First-principles data

Compound & Symmetry & Case & Theory & Remark & Result & measured \\
\hline
SrHOI & C2/m & neutral H vacancy, 32-atom cell & HSE03 & - & calculated largest energy gap near the Fermi level 2.592 eV; calculated highest occupied to lowest unoccupied eigenvalue gap 2.225 eV; net spin magnetic moment per cell 1 μ_B; largest single-site spin moment (m_max) 0.691 μ_B & - \\
Bi2In3SbTe9 & - & freestanding sheet & DFT-PBEsol & doubtful & EA 5.0 eV & - \\
Ca2Ni2GaC(100) & Immm, no. 71 & film thickness 8.0 Å & r²SCAN+rVV10 & - & vacuum work function 3.6 eV & - \\
Ti6C5O(010) & C2/m, no. 12 & film thickness 4.5 Å & PBEsol+DMFT & - & largest local d moment surviving at long times in the paramagnet 0.086 μ_B; largest instantaneous d-shell moment m_inst 1.537 μ_B; quasiparticle mass renormalization 1.122 & - \\
Hf3ZrC2N2(11-20) & R3m, no. 160 & film thickness 4.8 Å & vdW-DF-cx & - & average DOS within approximately ±0.2 eV of the Fermi level 0.344 states/eV per atom & - \\
As2Se3 & C2/m, no. 12 & - & MS2 & - & calculated largest energy gap near the Fermi level 0.771 eV; calculated highest occupied to lowest unoccupied eigenvalue gap 0.771 eV & As2Se3 (amorphous): optical gap = 1.8 eV (300 K, optical absorption) \\
Sc3Ru2Ir(10-10) & P-3m1, no. 164 & film thickness 11.7 Å & DFT (r2SCAN) & - & surface energy γ 2.3 J m⁻² & - \\
IrCoPtAl(110) & P4mm, no. 99 & film thickness 5.9 Å & DFT-PBEsol & - & average DOS within approximately ±0.2 eV of the Fermi level 1.055 states/eV per atom; electron spin polarization in an energy window around E_F -49.50 %; largest single-site spin moment (m_max) 1.977 μ_B & - \\
WRh3 & P63/mmc & In substituting for W, 1 in 6 & DFT-PBEsol & - & substitution energy 0.4 eV & - \\
LaPdGa(10-10) & P-62m, no. 189 & film thickness 18.6 Å & hybrid DFT (HSE06) & - & average DOS within approximately ±0.2 eV of the Fermi level 0.554 states/eV per atom & - \\
BaCu2Si & R-3m, no. 166 & neutral copper vacancy, 32-site supercell, all Δμ = 0 relative to the elemental phases & vdW-DF-cx & doubtful: it includes the strain energy of another functional's geometry & energy of formation 0.7 eV & - \\
Ga2SeS & - & neutral gallium vacancy (next to 1 Ga, 2 S and 1 Se) in a sheet, 32 atoms/cell & DFT (r2SCAN) & - & net spin magnetic moment per cell 1 μ_B; largest single-site spin moment (m_max) 0.127 μ_B & - \\
Co2PtSi2 & - & (100) film, about 13 Å thick (on the ordered crystal's own axes), with Ni for the outermost Co & OFR2 & - & calculated bandgap energy 0.0 eV & - \\
BaAlP2O8 & P-3m1, no. 164 & - & DFT (r2SCAN) & - & average DOS within approximately ±0.4 eV of the Fermi level 0.500 states/eV per atom; Hill shear modulus 48.40 GPa; E_VRH 121.9 GPa; elastic stiffness c11 208.5 GPa; elastic stiffness c12 91.10 GPa; elastic stiffness c13 40.53 GPa & - \\
CsNaHgF6 & P312 & - & r²SCAN-L & - & average DOS within approximately ±0.2 eV of the Fermi level 1.210 states/eV per atom & - \\
AuCuSn2 & P3m1, no. 156 & antimony atom occupying a tin lattice site (site 1 of 8), 1 out of 24 & r²SCAN+SOC & doubtful: it includes the strain energy of another functional's geometry & substitution energy 0.2 eV & - \\
Sr3CoC3P2N & Pm & - & hybrid DFT (HSE06) & - & mean N NN distance 1.213 Å; mean P NN distance 1.682 Å & - \\
RuRh3(111) & Pm-3m, no. 221 & film thickness 8.7 Å & r²SCAN+SOC & - & vacuum work function 5.1 eV & - \\
Be2Zn3SSe4 & I-4m2, no. 119 & - & hybrid DFT (HSE06) & - & a 3.814 Å; c 27.45 Å; density ρ 4.675 g/cm3; ⟨d_NN⟩ 2.330 Å; shortest interatomic contact 2.204 Å & - \\
ZnGa2SSe3 & P1, no. 1 & gold atom occupying a zinc lattice site, 1 out of 5 & hybrid DFT (HSE06) & doubtful: it includes the strain energy of another functional's geometry & substitution energy 2.8 eV & - \\
In5N2AsSb2(010) & Cm, no. 8 & film thickness 4.0 Å & N12 & - & EA 3.3 eV & - \\
NbV3O8 & Pm, no. 6 & - & DFT (r2SCAN) & - & volume 11 Å³/atom & - \\
TiTa3W2N6 & P3m1 & - & PBEsol+DMFT & - & largest local d moment surviving at long times in the paramagnet 0.192 μ_B; largest instantaneous d-shell moment m_inst 1.400 μ_B & - \\
ZrCoZnIn & F-43m, no. 216 & neutral zinc-on-zirconium antisite, 32 atoms/cell & DFT (r2SCAN) & - & average outward displacement of the defect's nearest neighbors -0.147 Å; largest displacement of a host atom 0.260 Å & - \\
GaAl2PSb2 & Cm & - & hybrid DFT (HSE06) & - & shortest interatomic contact 2.378 Å & - \\
Mg2Cd4S5Te & Cm, no. 8 & - & PET-OMAD-S (machine-learned potential) & - & Hill shear modulus 16.07 GPa; E_VRH 43.84 GPa; highest Γ-point phonon frequency of the simulation cell 361.2 cm-1; polycrystalline Poisson's ratio ν (Hill average) 0.364; aggregate compressional wave velocity V_P 4.202 km s⁻¹; speed of sound (shear waves, polycrystal) 1.941 km s⁻¹ & - \\
Y2Pt6P(0001) & R-3m, no. 166 & film thickness 11.3 Å & HISS & - & average DOS within approximately ±0.2 eV of the Fermi level 0.152 states/eV per atom & - \\
Cd4Zn3Se2Te5 & R3m, no. 160 & neutral cadmium vacancy (next to 4 Te), 42-site supercell, all Δμ = 0 relative to the elemental phases & PET-OMat-S+D3(BJ) (machine-learned potential) & - & energy of formation 1.6 eV & - \\
HfTiN & P3m1, no. 156 & - & r²SCAN+SOC & - & average DOS within approximately ±0.2 eV of the Fermi level 0.841 states/eV per atom; average electron speed at the Fermi level 2.596 10⁵ m/s & - \\
TiMn2S6 & - & neutral S vacancy (next to 3 Mn) in a sheet, 27-atom cell & HISS & - & calculated largest energy gap near the Fermi level 0.314 eV; net spin magnetic moment per cell 20 μ_B; largest single-site spin moment (m_max) 3.866 μ_B & - \\
SrRuSi2 & P21/m, no. 11 & - & hybrid DFT (HSE06) & doubtful: it includes the strain energy of another functional's geometry & formation enthalpy -0.6 eV/atom & - \\
Se2S & P21 & As substituting for Se (site 2 of 2), 1 in 24 & r²SCAN+D3(BJ) & - & net spin magnetic moment per cell 1 μ_B; largest single-site spin moment (m_max) 0.330 μ_B & - \\